Q: What does HSE06 give for cubic PbCdCs2Br6 (Fm-3m) (-1% biaxial strain parallel to (001))?
A: The calculated band gap is 2.6 eV.

Q: What does PBEsol give for orthorhombic GaCrF5 (Immm)?
A: The lattice constant a is 3.748 Å, the lattice constant b is 6.269 Å, the lattice constant c is 7.642 Å, the density is 4.008 g/cm³, the mean distance to the nearest neighbour is 1.896 Å and the shortest distance from Ga to its first shell of neighbours is 1.874 Å.

Task: estimate the PBE result for rhombohedral Ni4CaO8 (R-3m) (-2.4% biaxial strain parallel to (0001)).
Answer: volume 12 Å³/atom

Q: What does MACE-MPA-0 (machine-learned potential) give for orthorhombic SnGeO2S2 (Cmmm) (remark: without LO-TO splitting)?
A: The top optical phonon is 529 cm-1.

Q: What does PBEsol give for rhombohedral AlZnScO4 (R3m) (-3% biaxial strain parallel to (0001))?
A: The energy relative to the unstrained cell is 21.26 meV/atom and the mean in-plane stress, positive in tension is -10.79 GPa.

Q: What does CHGNet 0.3.0 (machine-learned potential) give for spinel mercury thiochromite (uniaxial strain ε = +1.5% along [001])?
A: The energy relative to the unstrained cell is 0.767 meV/atom and the uniaxial stress, positive in tension is 0.881 GPa.

Q: What does rSCAN give for trigonal AlSbO4 (aluminium antimonate) (P3_221)?
A: The volume is 15 Å³/atom.

Task: estimate the rev-vdW-DF2 result for orthorhombic Mo3WS8 (Pmm2) ((010) plane strained biaxially by +1.5%, remaining dimensions unchanged).
Answer: calculated smallest direct gap 1.346 eV